| Crystal | Space group | System | Method | Remark | Result |
|---|---|---|---|---|---|
| gaseous GaMe2(CF3) | - | name: dimethyl(trifluoromethyl)gallium | ωB97M-V//ωB97X-D3(BJ) | - | Ga 4p share of the extra electron's orbital in the relaxed anion 54 %; Ga 4s share of the extra electron's orbital in the relaxed anion 18 %; C 2p share of the extra electron's orbital in the relaxed anion 9 %; H 1s share of the extra electron's orbital in the relaxed anion 6 %; share of the extra electron's orbital in the relaxed anion that lies outside the free atoms' occupied shells 9 %; root-mean-square radius of the extra electron's orbital in the relaxed anion 2.1 Å |
| low-density amorphous structure of InGaZnO4 at 5.24 grams per cubic centimetre | - | O atom (bonded to 1 In and 2 Ga at 1.86 to 2.17 Å), defect-free, quenched sample 3 | LAK on r2SCAN geometries | such values missed their lab check; a learned potential made the glass | quadrupole coupling C_Q of ¹⁷O 2.68 MHz |
| an isolated pair of neutral Tc and I atoms | - | lowest electronic state found, relative to the separate atoms | scalar-relativistic CCSD(T) | not checked against measurements | interaction energy (1.4 Å apart) 51.67 eV; interaction energy (1.5 Å apart) 33.64 eV; interaction energy (1.6 Å apart) 21.58 eV; interaction energy (1.8 Å apart) 7.468 eV; interaction energy (2 Å apart) 1.206 eV; interaction energy (2.2 Å apart) -1.427 eV |
| gaseous MoO2Cl2(py) | - | py: pyridine | PBE0-D3(BJ) | - | Mo-O distance (centre to ligand) 1.673 Å; shortest Mo-Cl distance (centre to ligand) 2.282 Å; longest Mo-Cl distance (centre to ligand) 2.325 Å; Mo-N distance (centre to ligand) 2.301 Å; intrinsic atomic orbital charge on the central Mo 1.59 e; Bader charge on the central Mo 2.54 e |
| HfCl4 on clean monoclinic HfO2(-111) | - | coverage 0.76 per nm², intact | RPBE-D3//r2SCAN+rVV10 | not checked against measurements; partly dissociated, with a bond stretched by over 18% | adsorption energy (negative if bound) -2.49 eV |
| calcium- and titanium-codoped wurtzite AlN, with 16.7% and 16.7% of cation sites occupied, respectively | - | stress-free, one quasi-random Al32Ca8Ti8N48 cell, single domain | HSE06 hybrid DFT | not checked against measurements | elastic constant C11 290 GPa; elastic constant C12 132 GPa; elastic constant C13 112 GPa; elastic constant C33 240 GPa; elastic constant C44 87 GPa |
| amorphous In-Ga-Zn oxide (In:Ga:Zn = 3:1:1) | - | In atom (bonded to 5 O; to 6 O without the defect; 3.86 Å from the defect) at an O vacancy (charge 0; the missing O was bonded to 3 In and 1 Ga; nearest metals Ga at 1.6 Å, In at 1.8 Å, In at 2.4 Å, In at 2.7 Å and In at 3.4 Å) | HSE06 on r2SCAN geometries | such values missed their lab check, which had only other elements; a learned potential made the glass | quadrupole coupling C_Q of ¹¹⁵In 268 MHz |
| gaseous MoEtCl3 | - | name: trichloro(ethyl)molybdenum | binary-encounter-Bethe (BEB) theory on Hartree-Fock orbitals with an ωB97M-V threshold | not checked against measurements; Hartree-Fock's electronic state may differ from DFT's | total electron-impact ionization cross section at 10 eV 0.226 Å²; total electron-impact ionization cross section at 12 eV 0.549 Å²; total electron-impact ionization cross section at 15 eV 2.09 Å²; total electron-impact ionization cross section at 20 eV 6.55 Å²; total electron-impact ionization cross section at 30 eV 12.6 Å²; total electron-impact ionization cross section at 50 eV 17.6 Å² |
| Br-atom loss on electron ionization of gaseous InClBr2 (products: InClBr⁺ + Br + 2 e⁻) | - | - | ωB97M-V//ωB97X-D3(BJ) | not checked against measurements | thermochemical threshold energy at 0 K 11.05 eV |
| the reactant complex of the gas-phase protolysis Ir(EtCp)(cod) + HI → Ir(cod)I + EtCpH | - | singlet; EtCpH: 1-ethylcyclopentadiene, cod: 1,5-cyclooctadiene | ωB97M-V//ωB97X-D3(BJ) | not checked against measurements | enthalpy at 298 K relative to the separated reactants -26.3 kJ/mol |
| interstitial Cl in amorphous In-Ga-Zn oxide (In:Ga:Zn = 2:1:1) | - | at a site where it rests at charge -1 as a chloride ion, with Cl bonded to Ga at 2.56 Å, In at 2.62 Å, In at 2.66 Å, Fermi level at the conduction band minimum, against ½Cl2 | HSE06 (relaxed in HSE06) | a learned potential made the glass; not checked against measurements; one site in one model; includes a lasting rearrangement of the glass | formation energy (charge -1) 0.10 eV |
| gas-phase dissociation PH2(tBu) → PH(tBu) + H | - | - | B2GP-PLYP-D3(BJ)//ωB97X-D3(BJ) | not checked against measurements | bond dissociation energy at 0 K 3.36 eV |
| amorphous SiO2 with 4.1 OH per nm² | - | inhibitor layer of aniline (bound by aniline + OH* → C6H6N* + H2O), 1.45 nm² cell, 0.7 molecules per nm² | r2SCAN+rVV10 | one patch of a glass that a learned potential made; the slab has a lower form; this layer may not form | fraction of the surface covered by the molecules' van der Waals spheres 0.24; diameter of the widest opening 9.2 Å; mean height of the molecules' top atoms above the surface 1.4 Å |
| La/Nb co-substituted HfO2 (monoclinic, P21/c) with cation fractions of 12.5% and 12.5%, respectively | - | stress-free, one quasi-random Hf24La4Nb4O64 cell | DFT (PBEsol) | not checked against measurements | calculated band gap (counting any defect levels) 2.72 eV |
| In-Ga-Zn oxide (amorphous, 10:1:1 metal atomic ratio) | - | O atom (bonded to 4 In; 2.89 Å from the defect) at interstitial H (charge -1; as a hydroxyl; nearest metals In at 2.6 Å, Ga at 2.7 Å, In at 2.7 Å, In at 2.7 Å and In at 2.8 Å) | r2SCAN meta-GGA | not checked against measurements; a learned potential made the glass; it may ionize in a larger cell; metals trap two of the electrons, and in HSE06 such forms are almost never as stable as charge +1; without the cell's charged background, about 0.2 eV higher per unit of positive charge; with the core hole its sign may differ | initial-state O 1s binding-energy shift (relative to its element's mean in the defect-free film) 0.41 eV; initial-state O 1s binding-energy shift (relative to the same atom without the defect) -0.06 eV |
| HN(CH3)2 adsorbed on Si-terminated C49-TiSi2(021) (axes a < c < b) | - | - | detailed balance with unit sticking on optB88-vdW//rev-vdW-DF2 | the same calculation in rev-vdW-DF2 missed its lab check on binding energies | log10 of the desorption rate constant in s⁻¹ (200 °C) 5.7; log10 of the desorption rate constant in s⁻¹ (300 °C) 7.6; log10 of the desorption rate constant in s⁻¹ (400 °C) 8.9 |
| Ir(111), with a quarter layer of O in fcc hollows (2×2) | - | C atom (in CO; bonded to O, and to Ir of the surface; one of 2 alike) of reacted W(CO)6 (split into C4O4W (on Ir and O) and 2 × CO (on Ir)), coverage 0.98 per nm² | r2SCAN on r2SCAN+rVV10 geometries | other products may be lower | Bader charge of C (ground state) 1.04 e; Bader charge of C (with the core hole, counting its charge) 0.33 e; adsorbate's gain of Bader electrons with the core hole (which overstates the charge transfer) 1.12 |
| [CeBr(H2O)8]²⁺(aq) | - | tricapped trigonal prismatic, doublet | B3LYP-D4/C-PCM with 12 explicit outer waters | - | mean bond length from Ce to Br 3.283 Å; mean bond length from Ce to water 2.604 Å; number of hydrogen bonds donated to the outer waters 11; number of hydrogen bonds accepted from the outer waters 4 |
| amorphous Al2O3 on amorphous SiO2 | - | O atom (bonded to 2 Si at 1.55 to 1.68 Å with an angle of 146°; 2.4 Å from the defect's centre; 6.4 Å into the amorphous SiO2 from the interface) at an O vacancy (charge +2; 5.9 Å into the amorphous SiO2 from the interface) in a stack | r2SCAN ΔSCF on HSE06 geometries | atoms' shifts narrowly missed their lab check; one small model of the interface; a final state kept from drawing electrons into an empty level | core-level O 1s binding-energy shift (relative to the same atom without the defect) 3.27 eV |
| hydroxylated α-Al2O3 substrate, (0001) face, bridging OH site density 15.3 nm⁻² | - | reaction (O)2AlMe* + H2O → (O)2Al(OH)* + CH4 (co-reactant's ligand exchange; following O-H* + AlMe3 → O-AlMe2* + CH4 and then O-H* + O-AlMe2* → (O)2AlMe* + CH4; the grafted Al is bonded to one Al, two O and one OH of the surface), 1.37 nm² cell | transition-state theory on HSE06-D3(BJ)//r2SCAN+rVV10 | r2SCAN+rVV10 missed its lab check on barriers; a higher saddle may lie on the way | log10 of the rate of crossing the barrier in s⁻¹ (from the gas at 1 Torr, per free site, 100 °C) -5.9; log10 of the rate of crossing the barrier in s⁻¹ (from the gas at 1 Torr, per free site, 200 °C) -4.3; log10 of the rate of crossing the barrier in s⁻¹ (from the gas at 1 Torr, per free site, 300 °C) -3.3; log10 of the rate of crossing the barrier in s⁻¹ (from the gas at 1 Torr, per free site, 400 °C) -2.5; log10 of the rate constant of crossing the barrier in s⁻¹ (from the adsorbed state, 100 °C) -3.8; log10 of the rate constant of crossing the barrier in s⁻¹ (from the adsorbed state, 200 °C) -0.5 |
| AuAl2 | Fm-3m | C interstitial | DFT (PBEsol) | not checked against measurements | formation energy relative to that of C's most stable site (extreme Au-rich limit, where a native defect costs no energy) 0.00 eV; formation energy relative to that of C's most stable site (extreme Al-rich limit, where a native defect costs no energy) 1.25 eV; formation energy relative to that of C's most stable site (chemical potentials midway between their two extremes) 0.38 eV |
| clean Ge(100)-p(2×2) surface with asymmetric dimers | - | C atom (in C3H8N; bonded to 3 H and N) of the adsorbed product of the step Hf(NEtMe)4 → Hf(NEtMe)3* + NEtMe*, coverage 0.78 per nm² | PBEsol ΔSCF on r2SCAN+rVV10 geometries | not checked against measurements; the product may have lower forms | core-level C 1s binding-energy shift (relative to C bonded to 3 H and N in gaseous Hf(NEtMe)4) -0.65 eV |
| H:InP(001)-2×2 | - | neutral Ge atom on In's site, one H on each dimer, 1.39 nm² cell | RPBE//r2SCAN+rVV10 | r2SCAN+rVV10 missed its lab check; its electronic state is in doubt | segregation energy from the tenth atomic layer to the second atomic layer (negative if favourable) -0.32 eV |
| aqueous cleavage of the Hf-O bond of Hf(OH)3-OAl(OH)2(H2O) (a cluster model of doped or mixed HfO2) by OH⁻ | - | 3 further explicit waters, etchant at 1 mol/L, hydrolysis | LC-ωPBE-D3(BJ)/SMD//B3LYP-D4 | this method missed its lab check; the metal has fewer neighbors than in many solids, so may react far more easily than its film; the metal may hold too few waters; ωB97M-V's barriers on metals are below measured ones; forms with a further bridge, which can be much lower, were left out | Gibbs energy barrier at 25 °C (largest rise from the reactants or any minimum reached first) 45.8 kJ/mol; log10 of the Eyring rate per bond in s⁻¹ (25 °C, 1 mol/L of etchant) 4.8 |
| gaseous GeCl2I | - | name: dichloroiodogermyl radical | binary-encounter-Bethe (BEB) theory on Hartree-Fock orbitals with an ωB97M-V threshold | not checked against measurements | total electron-impact ionization cross section at 70 eV 14.0 Å²; total electron-impact ionization cross section at 100 eV 13.1 Å²; total electron-impact ionization cross section at 200 eV 9.78 Å²; total electron-impact ionization cross section at 500 eV 5.47 Å²; total electron-impact ionization cross section at 1000 eV 3.24 Å² |
| amorphous In-Ga-Zn oxide (In:Ga:Zn = 1:4:1) | - | Ga atom (bonded to 4 O; 2.96 Å from the defect) at an O vacancy (charge 0; the missing O was bonded to 1 In and 2 Ga; nearest metals Ga at 1.6 Å, Ga at 1.7 Å, In at 2.0 Å, Ga at 3.0 Å and Ga at 3.3 Å) | HSE06 on r2SCAN geometries | such values missed their lab check; a learned potential made the glass | quadrupole coupling C_Q of ⁷¹Ga 13.4 MHz |
| β-Si3N4 | - | H interstitial complexed with P at the Si position, net spin 0 μB at charge +2 and 1 μB at charge +1, in a metastable form at charge +1 | r2SCAN meta-GGA | one charge is never the lowest (negative U); the pair isn't bound at some charges; from an extrapolated curve; such values missed their lab check | relaxation energy (charge +1, from the geometry of charge +2) 1.07 eV; Huang Rhys factor (charge +1, from the geometry of charge +2) 19 |
| SiFCH3* → CH3* + SiF* step on the Ni-terminated (100) facet of δ-Ni2Si, indexed with b < a < c | - | - | optB88-vdW//rev-vdW-DF2 | the same calculation in rev-vdW-DF2 missed its lab check | activation barrier from the adsorbed reactant 0.61 eV |
| cubic diamond (C) | - | substitutional vanadium dopant, charge -1, 2 unpaired electrons | HSE06 hybrid DFT | from a small supercell, whose images affect the defect strongly | distance from V to C (the 4 nearest C) 1.80 Å; stretching force constant between V and C (the 4 nearest C) 29.9 eV/Å² |
| gas-phase reaction CBr3 → CBr2 + Br | - | - | a collision-limit estimate on CCSD(T)//PBE0-D3(BJ) | not checked against measurements | log10 of an upper bound on the high-pressure rate constant in s⁻¹ (200 °C) -7.6; log10 of an upper bound on the high-pressure rate constant in s⁻¹ (300 °C) -3.5; log10 of an upper bound on the high-pressure rate constant in s⁻¹ (400 °C) -0.5 |
| clean TiN(100) | - | reaction SiMe3(NHSiMe3) → hmds* + H* (by N-H scission, with the H going to the surface's N; SiMe3(NHSiMe3) = hexamethyldisilazane), 1.16 nm² cell, gas at 10 Pa | transition-state theory on optB88-vdW//r2SCAN+rVV10 | r2SCAN+rVV10 missed its lab check on sticking probabilities; with estimated vibrations | log10 of the rate constant of the reaction from the adsorbed state in s⁻¹ (250 °C) 2.9 |
| zinc-blende GaSb | F-43m | Mg on Ga's site, charge -1, no free-carrier scattering, 1e20 defects/cm³ | PBEsol (partly with r2SCAN force constants) + T-matrix and Boltzmann transport | the same calculation in r2SCAN missed its lab check on dopants that give free carriers; the defect's scattering is probably a little low; the host's gap nearly or wholly closes in this functional | lattice thermal conductivity at 200 K 24.2 W/(m K); lattice thermal conductivity at 400 K 13.2 W/(m K); lattice thermal conductivity at 600 K 8.88 W/(m K) |